Simulation summary

Compound; Symmetry; Functional; Remark; Bulk modulus [GPa]
Ni-Cu-Ag-Ga compound Ni₆CuAgGa₄; I4/mmm; DFT (PBEsol); -; 174
PS₂; P3̄m1; DFT-LDA; -; 55
Pd-Cd-Al compound Pd₄Cd₃Al; I4/mmm; optPBE-vdW; doubtful; 116
HfZr₂VTe₈ (hafnium zirconium vanadium telluride); P2/m; rVV10; -; 32